Calculated properties

- Pt$_{3}$K$_{4}$O$_{8}$ (space group R$\bar{3}$m): r²SCAN (remark: the crystal is unstable) energy to give off O2 -0.65 eV per molecule
- LiRa2OsO6 (space group Fm-3m): r²SCAN energy to give off O2 4.89 eV per molecule, mass that the first step gives off as O2 1.6 %
- CrRb$_{3}$O$_{4}$ (space group P2$_{1}$): r2SCAN+U (remark: the crystal is unstable) energy to give off O2 6.57 eV per molecule
- Ni$_{2}$NaO$_{4}$ (space group R$\bar{3}$m), species: O2: r²SCAN energy to give off O2 1.44 eV per molecule, mass that the first step gives off as O2 2.7 %
- PuBa$_{2}$NaO$_{6}$ (space group Fm$\bar{3}$m): r²SCAN energy to give off O2 4.39 eV per molecule, mass that the first step gives off as O2 3.3 %
- OsGdSr$_{2}$O$_{6}$ (space group C2/m): r²SCAN (remark: the crystal is unstable) energy to give off O2 4.61 eV per molecule
- tetragonal perovskite ZrSrO$_{3}$: r²SCAN (remark: the crystal is unstable) energy to give off O2 11.91 eV per molecule
- BaNa$_{3}$IO$_{6}$ (space group C2): r²SCAN (remark: the crystal is unstable) energy to give off O2 1.35 eV per molecule